With rev-vdW-DF2, we obtain for CH2C(O)CHC(CH)O on the (111) surface of rhodium precovered with 6.0 CO species per nm² (1.01 nm² cell) (remark: this method missed its lab check on clean surfaces) a formation energy (against CH4(g), H2O(g) and H2(g)) of 5.93 eV and a change in adsorption energy from the clean surface (positive if weaker) of 0.39 eV.
Calculations on CH2N* on Al-terminated RuAl(100) with RPBE//rev-vdW-DF2 (remark: the same calculation in rev-vdW-DF2 missed its lab check) yield a formation energy (against CH4(g), NH3(g) and H2(g)) of 1.60 eV.
Calculations on adsorbed AlH on Cu(111) with r2SCAN+rVV10//rev-vdW-DF2 (remark: the same calculation in rev-vdW-DF2 missed its lab check) yield a formation energy (against Al(s) and H2(g)) of -0.24 eV.
With r2SCAN+rVV10//rev-vdW-DF2, we obtain for SiH2N(C(CH3)(NCH3))(CH3) adsorbed on Si-terminated CoSi2(111) (remark: the same calculation in rev-vdW-DF2 missed its lab check) a formation energy (against CH4(g), NH3(g), SiH4(g) and H2(g)) of 2.22 eV.
Calculations on BHOC(CH3)(CHC(CH3)(O)) on the (211) surface of iridium with optB88-vdW//rev-vdW-DF2 (remark: the same calculation in rev-vdW-DF2 missed its lab check) yield a formation energy (against BH3(g), H2O(g), CH4(g) and H2(g)) of 1.00 eV.
With rev-vdW-DF2, we obtain for CH3CH adsorbed on Mo(321) (remark: this method missed its lab check) a formation energy (against CH4(g) and H2(g)) of 0.89 eV.
Calculations on amorphous InGaZnO4 with one O atom replaced by N (at an O site originally bonded to Zn at 1.91 Å, In at 2.16 Å, In at 2.16 Å, In at 2.29 Å, Fermi level at the conduction band minimum, against ½N2 and ½O2) with r²SCAN (remark: a learned potential made the glass; not checked against measurements, and a related check on crystals missed; a single hole may be bound too weakly; one site in one model) yield a formation energy (charge 0) of 4.95 eV.
With RPBE//rev-vdW-DF2, we obtain for MoH adsorbed on Si-terminated hexagonal MoSi2(10-11) (remark: the same calculation in rev-vdW-DF2 missed its lab check) a formation energy (against Mo(s) and H2(g)) of 0.75 eV.